InGaZnO4 (amorphous, low density, 5.24 g/cm³), O atom (bonded to 1 In and 2 Ga; 2.89 Å from the defect) at an O vacancy (charge +2; the missing O was bonded to 1 In, 1 Ga and 1 Zn; nearest metals In at 2.2 Å, Zn at 2.7 Å, Ga at 2.8 Å, Zn at 3.0 Å and Zn at 3.2 Å) by LAK on r²SCAN geometries (remark: such values missed their lab check; a learned potential made the glass) -> C_Q(¹⁷O) 4.78 MHz